{"formula": "HgAsP", "sg": "R3m", "xc": "PBEsol", "lattice constant a [Å]": 3.393, "lattice constant c [Å]": 21.30, "density [g/cm³]": 7.191, "mean distance to the nearest neighbour [Å]": 2.696, "shortest distance between two atoms [Å]": 2.368}